Calculations on C2H6N4Se2 [P21/c] with r²SCAN+D3(BJ) (remark: doubtful) yield an electron effective mass of 3.78 m_e.

Calculations on tetragonal calcium titanium oxide with GGA-PBEsol (remark: doubtful) yield an electron effective mass of 0.75 m_e.

Calculations on ZnLuAlSe4 [I-4] with HSE06 yield an electron effective mass of 0.41 m_e.

With AM05, we obtain for LiNbO3-type magnesium metatitanate [R3c] (under biaxial strain of +1% in the (0001) plane) (remark: doubtful) an electron effective mass of 1.88 m_e.